decomposition of an adsorbed EtCp ligand to adsorbed cyclo[C(CH2CH2)CHCHCHCH] and adsorbed H on Mo(110) by r2SCAN+rVV10//rev-vdW-DF2 (remark: not checked against measurements) -> reaction energy for separately adsorbed reactants and products -0.67 eV
reaction Ni(CH3CH(CH3)NC(CH2)NCH(CH3)CH3)(iPr-amd)* → Ni(iPr-amd)* + CH3CH(CH3)NC(CH2)NCH(CH3)CH3* on Ni/Si-terminated NiSi(111), iPr-amd: N,N'-diisopropylacetamidinate by RPBE//rev-vdW-DF2 (remark: this method puts whole depositions too far uphill) -> reaction energy for separately adsorbed reactants and products -2.01 eV
the reaction TaNF2* → TaNF* + F* on N-terminated ε-TaN(10-11) by optB88-vdW//rev-vdW-DF2 (remark: this method puts whole depositions too far uphill) -> reaction energy for separately adsorbed reactants and products -0.12 eV
dissociation step Zn(C2H5)(a) → Zn(a) + C2H5(a) on tungsten (110) by RPBE//rev-vdW-DF2 (remark: this method puts whole depositions too far uphill) -> reaction energy for separately adsorbed reactants and products -0.17 eV
the reaction CH3C(C)CH* + O* → CH3C(C)C* + OH* on Ru(0001) by optB88-vdW//rev-vdW-DF2 (remark: not checked against measurements) -> reaction energy for separately adsorbed reactants and products 0.85 eV
surface reaction CH2CHC_ads → CHCHC_ads + H_ads on tetragonal MoSi2(110) terminated by both Mo and Si atoms by r2SCAN+rVV10//rev-vdW-DF2 (remark: not checked against measurements) -> reaction energy for separately adsorbed reactants and products 0.05 eV
dehydrated a-SiO2 (1.4 free OH nm⁻², strained and exposed Si), reaction MoOCl4 → MoOCl2* + Cl* + Cl* (in which further bonds part too, opening one of the surface's Si-O bonds), 1.45 nm² cell by rev-vdW-DF2//r2SCAN+rVV10 (remark: not checked against measurements; one patch of a glass that a learned potential made; other bonds change too; the slab has a lower form) -> adsorbed-product state energy with respect to the isolated reactants -3.34 eV
elementary step Rh(CH2CHCH2)* + * → Rh(CH2CHCH)* + H* on Rh(111) by optB88-vdW//rev-vdW-DF2 (remark: this method puts whole depositions too far uphill) -> reaction energy for separately adsorbed reactants and products -0.09 eV
reaction between adsorbed Al(N(CH3)2)3 and adsorbed TiCl4 yielding Al(N(CH3)2)3Cl and TiCl3 adsorbates on aluminum-terminated Al3Ti(110) by optB88-vdW//rev-vdW-DF2 (remark: this method puts whole depositions too far uphill) -> reaction energy for separately adsorbed reactants and products 0.46 eV
Si(100)(2×1)-H, one H atop each dimer atom, etch step (*Si)2(*SiH)SiH + F(g) → (*Si)2(*SiH)Si• + HF(g) (F• taking H), 1.18 nm² cell by HSE06-D3(BJ)//r2SCAN+rVV10 (remark: not checked against measurements) -> overall reaction energy, separated reactants to separated products -2.50 eV, reaction energy from the separated reactants to the adsorbed products, before desorption -2.65 eV, product desorption energy 0.15 eV
Ti–I bond cleavage (TiI* → Ti* + I*) on Si-terminated C49-TiSi2(021) in the a < c < b axis setting by r2SCAN+rVV10//rev-vdW-DF2 (remark: this method puts whole depositions too far uphill) -> reaction energy for separately adsorbed reactants and products 0.49 eV
the reaction CHCHCCHC* → CHCCHC* + CH* on Co(0001) by r2SCAN+rVV10//rev-vdW-DF2 (remark: not checked against measurements; its magnetic state may differ from rev-vdW-DF2's) -> reaction energy for separately adsorbed reactants and products 0.35 eV
otherwise H-covered Si(110), reaction CH3* + H* → CH4(g) (recombinative desorption) at two bonded surface atoms (Si-CH3 and Ge-H), 1.25 nm² cell by HSE06-D3(BJ)//r2SCAN+rVV10 with a CCSD(T) cluster correction (remark: not checked against measurements) -> ΔE_rxn (separated products) 1.56 eV, surface reaction energy excluding product desorption 1.39 eV, desorption energy of the gaseous product 0.17 eV
clean TiN(100), reaction H2 → H* + H* (with one H going to the surface's N), 1.16 nm² cell by rev-vdW-DF2//r2SCAN+rVV10 (remark: not checked against measurements) -> adsorbed-product state energy with respect to the isolated reactants 0.72 eV
surface reaction AlH2(CH3)_ads → AlH2_ads + CH3_ads at the Al-terminated (001) surface of θ-CuAl2 by optB88-vdW//rev-vdW-DF2 (remark: this method puts whole depositions too far uphill) -> reaction energy for separately adsorbed reactants and products 0.18 eV
clean AlAs(110) surface, reaction Zn (adatom) + Al (top layer) → Zn (top layer) + Al (adatom) (an adatom's exchange into the top layer), 1.36 nm² cell by RPBE//r2SCAN+rVV10 (remark: not checked against measurements) -> reaction energy 0.88 eV, reaction energy into the product at the optimal site identified 0.19 eV
reaction Ni(EtCp)* + H* → Ni* + EtCpH* on Al/Ni-terminated NiAl(110), EtCpH: 1-ethylcyclopentadiene by rev-vdW-DF2 (remark: this method puts whole depositions too far uphill) -> reaction energy for separately adsorbed reactants and products 1.66 eV
the reaction Ir(C2H4)* → Ir* + C2H4* on Ir(111) precovered with 3.9 CO per nm², 1.03 nm² cell by r2SCAN+rVV10//rev-vdW-DF2 (remark: this method puts whole depositions too far uphill) -> reaction energy for separately adsorbed reactants and products 1.11 eV
CO* → C* + O* on Al/Co-terminated CoAl(110) by rev-vdW-DF2 (remark: not checked against measurements) -> reaction energy for separately adsorbed reactants and products 0.43 eV
Si27C18O45H54 model of organosilicate glass (SiCOH) with a methyl-to-silicon ratio of 2:3, reaction Si-CH3 + NH3 → Si-NH2 + CH4 of one molecule with one Si-CH3 bond, at one 1.83 Å bond picked for a low transition state, with the attacked Si bonded to 3 O and 1 C, and the leaving C to 3 H and 1 Si at angles of 110°, 110° and 112° to the bond by PBE0-D3(BJ) on r2SCAN+rVV10 geometries (remark: the same calculation in r2SCAN+rVV10 missed its lab check on reaction energies; the glass is a bond-switching model) -> ΔE_rxn (vs. free molecule + empty glass, by-product removed to the gas phase, negative = favourable) -0.67 eV
dissociation of adsorbed SiH3N(CH3)2 into adsorbed N(CH3)2 and SiH3 on Si-terminated ZrSi2(021) (lattice parameters c < a < b) by r2SCAN+rVV10//rev-vdW-DF2 (remark: not checked against measurements) -> reaction energy for separately adsorbed reactants and products -1.25 eV
amorphous InGaZnO4, reaction Zn-O + HF → Zn-F + H-O of one molecule with one Zn-O bond, lowest found in a search over such bonds by r2SCAN+rVV10 (remark: this method missed its lab check on reaction energies; a learned potential made the glass; the search is unsure in glasses with a metal; includes a lasting rearrangement of the glass) -> overall reaction energy from the free gas molecule and guest-free glass to the product (negative if downhill) -1.39 eV
bare (111) face of copper, reaction Co(CO)3(NO) → Co(CO)2(NO)* + CO*, 0.88 nm² cell by optB88-vdW//r2SCAN+rVV10 (remark: not checked against measurements) -> adsorbed-product state energy with respect to the isolated reactants -1.18 eV
AlH3(N(CH3)3)(a) → AlH3(a) + N(CH3)3(a) on mixed Al/Sc-terminated Al3Sc (111) by rev-vdW-DF2 (remark: this method puts whole depositions too far uphill) -> reaction energy for separately adsorbed reactants and products -0.04 eV
amorphous Si3N4, surface groups: 4.3 NH2/nm² + 4.3 NH/nm², reaction [C4H7O2]* + HfCl4 → Cl* + [C4H7O2]HfCl3 at a full inhibitor layer of butanoic acid (bound by nPrCOOH + NH2* → C4H7O2* + NH3; 4.3 per nm²), 1.16 nm² cell by HSE06-D3(BJ)//r2SCAN+rVV10 (remark: not checked against measurements; its edge-sharing tetrahedra may be unusually reactive; one patch of a glass that a learned potential made; the separated products may be too high; the slab has a lower form) -> overall reaction energy, separated reactants to separated products 0.16 eV
aminated monoclinic HfO2(001) with bridging NH2 at 3.8 per nm² and bridging OH at 3.8 per nm², etch step *Hf + *OH + HF(g) + H2O(g) → *Hf-F + H2O(g) + H2O(g) (HF turning OH into H2O, with H2O as the proton's relay), 1.06 nm² cell by RPBE//r2SCAN+rVV10 (remark: not checked against measurements; other bonds change too; the surface is metastable, as it has a lower form) -> overall reaction energy, separated reactants to separated products -0.50 eV, reaction energy from the separated reactants to the adsorbed products, before desorption -0.90 eV, desorption energy of the two gaseous products together 0.40 eV
a-Si4O5N2, reaction Si-O + HF → Si-F + H-O of one molecule with one Si-O bond, lowest found in a search over such bonds by PBE0-D3(BJ) on r2SCAN+rVV10 geometries (remark: the same calculation in r2SCAN+rVV10 missed its lab check on reaction energies; a learned potential made the glass; the attacked bond doesn't fully break) -> overall reaction energy from the free gas molecule and guest-free glass to the product (negative if downhill) -1.49 eV
dissociation of adsorbed CH4 into adsorbed CH3 and an adsorbed H atom on Al-terminated γ-TiAl(110) by RPBE//rev-vdW-DF2 (remark: not checked against measurements) -> reaction energy for separately adsorbed reactants and products 0.36 eV
CH3CH2CH* → CH3CH2C* + H* on the Al-terminated RuAl(100) surface by rev-vdW-DF2 (remark: not checked against measurements) -> reaction energy for separately adsorbed reactants and products 0.72 eV
the reaction Rh(acac)(CO)2* → Rh(CH3C(O)CHC(CH2)O)(CO)2* + H* on Si-terminated MnP-type RhSi(011) (axes b < a < c), acac: acetylacetonate by rev-vdW-DF2 (remark: this method puts whole depositions too far uphill) -> reaction energy for separately adsorbed reactants and products -0.12 eV
a-TiO2 with a surface OH coverage of 4.1 per nm², reaction O-H* + Ru(EtCp)2 → O-Ru(EtCp)* + EtCpH (Ru(EtCp)2 = bis(ethylcyclopentadienyl)ruthenium) at a full inhibitor layer of ethanol (bound by EtOH + OH* → C2H5O* + H2O; 4.1 per nm²), less one molecule per cell,, 1.46 nm² cell by HSE06-D3(BJ)//r2SCAN+rVV10 (remark: not checked against measurements; one patch of a glass that a learned potential made; the separated products may be too high) -> overall reaction energy, separated reactants to separated products 2.10 eV
otherwise H-passivated 4H-SiC(0001) surface with bilayer-high steps, reaction SiH3* + H* → SiH2* + H2(g) (elimination from an adsorbed fragment; the group's H leaves with the other site's H, and its Si atom bonds to that site) at two neighbouring atoms of a step's edge (C-SiH3 and C-H), 2.62 nm² cell by ωB97M-V//r2SCAN+rVV10 (remark: not checked against measurements) -> ΔE_rxn (separated products) 2.53 eV, surface reaction energy excluding product desorption 2.46 eV, desorption energy of the gaseous product 0.07 eV